DFT results

Within r²SCAN+D3(BJ), the (10-10) surface of Sc2Pd3Al (space group P-3m1) (7.8 Å film) is found to have a work function of 3.80 eV.
Within GGA-PBEsol, the (001) surface of CrAl2 (space group I41/amd) (11.5 Å film) is found to have a work function of 4.58 eV.
Within PBEsol+SOC, a (10-10) slab of FeCo3Ni8 (space group P-31m) (3.7 Å film) is found to have a work function of 4.62 eV.
Within HSE, a (110) slab of Mo4Rh5Zn (space group P4/mmm) (7.7 Å film) is found to have a work function of 4.51 eV.